Calculated properties

ordered KTa0.5Nb0.5O3 (P4/mmm) by HSE06 => volume 13 Å³/atom
TiTaAuN (R-3m) by r2SCAN => formation energy -1.0 eV/atom